LaO3Pd in Pnma; r²SCAN+rVV10; G 33 GPa; Young's modulus E 93 GPa
HgRb2Se2 (112) surface in Ibam; r²SCAN+rVV10; E_surf 0.31 J/m^2
Ti3Ge2 in P4/mbm, (111) surface; r2SCAN; vacuum work function 4.25 eV
GaLaZn in P6_3mc; r²SCAN+rVV10; mass density 6.65 g/cm^3; E_compound − E_competing phases -15 meV/atom; cohesive energy (E_coh) 3.61 eV/atom; D(E_F) 0.08 per eV per atom
CoMg2Sc2 in I4/mmm; r2SCAN; E_f -0.19 eV/atom
GaLa18Mn8Sb36 in C2; r2SCAN; V/N 29.6 Å3/atom
Cu2GeS3SeZn (100) surface in Cm; r²SCAN+rVV10 (remark: may be polar); E_surf 0.70 J/m^2
BaPbO3 in Imma; r²SCAN+rVV10; E_f -1.99 eV/atom
MnNi7 in Fm-3m; r²SCAN+rVV10; maximum local magnetic moment 3.48 μ_B; saturation magnetic polarisation J_s 1.16 T; unsigned degree of spin polarisation at E_F 67 %; energy gain of the FM state over the most stable alternative spin configuration 87 meV per magnetic atom
AgNd3S7Si in P6_3; HSE06; mass density 4.98 g/cm^3; E_compound − E_competing phases -22 meV/atom
GaInMgTe4 in I-4; r2SCAN; V/N 34.2 Å3/atom
Cu2Nb8O21 in C2/m, neutral O vacancy, O-rich; r2SCAN; E_f 4.43 eV
As4Hf3Pd4 (110) surface in Immm; r2SCAN; E_surf 0.77 J/m^2
chalcopyrite-ordered GaSb0.5As0.5 (102) surface; r²SCAN+rVV10; E_surf 0.75 J/m^2
Mg3Nb2O8 in I41/a; HSE06; magnetic moment 0.00 Bohr magnetons per atom
RuTa4 (211) surface in I4/m; r²SCAN+rVV10; E_surf 3.31 J/m^2
AgFeO6Se2 in Pna2_1; r²SCAN+U; bulk elastic modulus 55 GPa
Er2O4Sr (001) surface in Pnma; r²SCAN+rVV10 (remark: 4f levels left out); semi-local DFT electron affinity (EA) 1.41 eV; semilocal ionization energy 5.70 eV
MnFe8 in I4/mmm, (210) surface; r2SCAN; E_surf 2.51 J/m^2
LaOSi (101) surface in P4/nmm; r2SCAN; E_surf 0.00 J/m^2
Sc6O in P-31m, (11-20) surface; r²SCAN+rVV10; vacuum work function 3.55 eV
VCr2Si6 in C222, (100) surface; r2SCAN; vacuum work function 4.32 eV
orthorhombic BiCrO3 (100) surface; r²SCAN+U+rVV10 (remark: about 0.8 eV less on a face of like energy); semi-local DFT electron affinity (EA) 2.83 eV; semilocal ionization energy 5.25 eV
MgTi3N4 in Pm-3m; r²SCAN+rVV10; mass density 4.93 g/cm^3; E_compound − E_competing phases 6 meV/atom; cohesive energy (E_coh) 6.31 eV/atom; D(E_F) 0.24 per eV per atom
AsSSc in P4/nmm; r2SCAN; magnetic moment 0.00 Bohr magnetons per atom
Zn5Al7 in P-3m1, (01-12) surface; r2SCAN; vacuum work function 4.26 eV
Y11TaF36 in C2; r2SCAN; calculated bandgap energy 1.99 eV
Sc2TiO5 in Cmc21; r²SCAN+rVV10; magnetic moment 0.00 Bohr magnetons per atom
SiTa2 in Pnma; r2SCAN; mass density 13.30 g/cm^3; cohesive energy (E_coh) 7.44 eV/atom; D(E_F) 0.309 per eV per atom [observed: SiTa2 (tetragonal, I4/mcm): density = 13.54 g/cm³ (theoretical density)]
InN4Ti5 in P6_3/mmc; r2SCAN; E_f -1.65 eV/atom
MgN2Ti in R-3m, point defect Li_{Mg}; the study of a defect (r²SCAN, against HSE06's band edges); defect formation energy E_f (E_F at midgap, most favorable chemical potentials) 0.81 eV
Sb3Te6Y in R3m, point defect Vac_{Sb}[0]; r2SCAN; M_tot(with vacancy) − M_tot(pristine) 0.00 μ_B